{"formula": "4H-silicon carbide", "case": "(Cᵢ–S_C) defect complex, 4H polytype, charge +1, spin 1/2, on the hexagonal site of C, about C1 symmetry, nucleus: C with 1 C at 1.42 Å and 2 Si at 1.73 to 1.97 Å, part of the defect and with the most spin", "xc": "hybrid DFT (HSE06)", "isotropic ¹³C hyperfine coupling a [MHz]": 38.5, "axial ¹³C hyperfine coupling b (A∥ = a + 2b) [MHz]": 47.9, "net spin on the atom (in its Voronoi cell) [electrons]": 0.525, "net s spin on the atom (in its PAW sphere) [electrons]": 0.014, "net p spin on the atom (in its PAW sphere) [electrons]": 0.264}